HSE predicts that O on C's site next to interstitial H in 3C-SiC (space group F-43m) has a metastable (+3/+2) triple donor level above the valence band of 1.53 eV and a metastable (+3/+2) triple donor level below the conduction band of 0.70 eV.